Compound; Space group; Method; Result
LaRu2GeP; I4mm, tetragonal; optB86b-vdW; "density 8.33 g/cm³; states at Fermi level 0.489 per eV per atom"
SnNb2O6; R3, rhombohedral; r2SCAN with independent particles and HSE06's gap, at 589 nm; "birefringence at 589 nm, if that lies below the direct gap 0.055; refractive index at 589 nm, if that lies below the direct gap 2.38"
Sn3Mo4Te8Cl6; P312, trigonal; r2SCAN+rVV10; magnetic moment 0.0 μB per atom
PaTaTc2; Fm-3m; r2SCAN meta-GGA; magnetic moment 0.0 μB per atom